First-principles data

Si: the Si(001) surface with 1 Al, 2 O and 1 H added, structure 2f836e | DFT-r2SCAN | energy relative to the initial configuration -1.42 eV
HfO2: monoclinic HfO2 with 1 C and 1 F added, and 3 O removed, in charge state −1, structure b04db1 | DFT-r2SCAN | energy relative to the initial configuration -0.71 eV